DFT results

Calculations on the Y₂ScIn₂ (101) surface [P4/mbm, no. 127] (7.6 Å thick) with DFT-PBEsol yield an electronic density of states near the Fermi level (within about 0.2 eV) of 1.335 states/eV per atom. With DFT-r2SCAN, we obtain for the RuCo₂CuAl₄ (100) surface [I4/mmm, no. 139] (7.9 Å thick) an electronic density of states near the Fermi level (within about 0.2 eV) of 0.367 states/eV per atom, a spin polarisation of the electronic states near the Fermi level of -6.57 % and a max. atomic spin moment ms of 1.304 Bohr magnetons.